Calculated properties

We ran r²SCAN+U on TlCoCrF6 (Cm) and found that its electrons per atom (filled shells, Cr 3d) is 3.8, its band centre from the valence band top (filled shells, Cr 3d) is -2.69 eV, its electrons per atom (filled shells, F 2p) is 5.7 and its band centre from the valence band top (filled shells, F 2p) is -4.32 eV. When Sn2Y2Sr2S (#139) is calculated with r2SCAN, the electrons per atom (filled shells, Y 4d) is 2.0, the band centre from the Fermi level (filled shells, Y 4d) is -2.97 eV, the electrons per atom (filled shells, Sn 5s) is 1.6, the band centre from the Fermi level (filled shells, Sn 5s) is -6.93 eV, the electrons per atom (filled shells, Sn 5p) is 3.8 and the band centre from the Fermi level (filled shells, Sn 5p) is -1.47 eV. We ran r2SCAN on RuMo3V4 (#123) and found that its electrons per atom (filled shells, V 3d) is 3.8, its band centre from the Fermi level (filled shells, V 3d) is -1.98 eV, its electrons per atom (filled shells, Mo 4d) is 5.4, its band centre from the Fermi level (filled shells, Mo 4d) is -2.39 eV, its electrons per atom (filled shells, Ru 4d) is 7.3 and its band centre from the Fermi level (filled shells, Ru 4d) is -3.12 eV. When Fe2Ba2NaN3 (#15) is calculated with r2SCAN, the electrons per atom (filled shells, Ba 5p) is 5.9, the band centre from the valence band top (filled shells, Ba 5p) is -13.40 eV, the electrons per atom (filled shells, Fe 3d) is 6.4, the band centre from the valence band top (filled shells, Fe 3d) is -3.06 eV, the electrons per atom (filled shells, N 2p) is 4.5 and the band centre from the valence band top (filled shells, N 2p) is -3.35 eV. We ran r2SCAN on AgPt3Sr2Ge4 (#115) and found that its electrons per atom (filled shells, Ge 4p) is 3.1 and its band centre from the Fermi level (filled shells, Ge 4p) is -3.36 eV. We ran r2SCAN on Ga2ZnY5 (#140) and found that its electrons per atom (filled shells, Ga 4p) is 2.6 and its band centre from the Fermi level (filled shells, Ga 4p) is -1.80 eV. We ran r2SCAN on Ti5SiSb3 (#193) and found that its electrons per atom (filled shells, Sb 5p) is 3.6 and its band centre from the Fermi level (filled shells, Sb 5p) is -4.20 eV. We ran r²SCAN+U on Mn6MgSr8O20 (#1) and found that its electrons per atom (filled shells, Mn 3d) is 4.9, its band centre from the valence band top (filled shells, Mn 3d) is -4.63 eV, its electrons per atom (filled shells, O 2p) is 5.2 and its band centre from the valence band top (filled shells, O 2p) is -3.44 eV. We ran r²SCAN+rVV10 on Sn2CaSrS4 (#10) and found that its electrons per atom (filled shells, Sn 5s) is 1.9, its band centre from the valence band top (filled shells, Sn 5s) is -5.51 eV, its electrons per atom (filled shells, Sn 5p) is 1.6, its electrons per atom (filled shells, S 3p) is 5.0 and its band centre from the valence band top (filled shells, S 3p) is -2.88 eV. We ran r2SCAN on Ga5Pt2Y4 (#10) and found that its electrons per atom (filled shells, Y 4d) is 2.0, its band centre from the Fermi level (filled shells, Y 4d) is -2.58 eV, its electrons per atom (filled shells, Pt 5d) is 9.0, its band centre from the Fermi level (filled shells, Pt 5d) is -3.69 eV, its electrons per atom (filled shells, Ga 4s) is 1.2 and its band centre from the Fermi level (filled shells, Ga 4s) is -6.25 eV. We ran r²SCAN+rVV10 on C38H32O4Si4 (P-1) and found that its electrons per atom (filled shells, O 2p) is 5.2 and its band centre from the valence band top (filled shells, O 2p) is -4.64 eV. We ran r²SCAN+rVV10 on In2Li2Te3S (#5) and found that its electrons per atom (filled shells, In 5s) is 1.1, its band centre from the valence band top (filled shells, In 5s) is -5.78 eV, its electrons per atom (filled shells, In 5p) is 1.7, its electrons per atom (filled shells, Te 5s) is 1.7, its band centre from the valence band top (filled shells, Te 5s) is -10.35 eV and its electrons per atom (filled shells, Te 5p) is 4.6.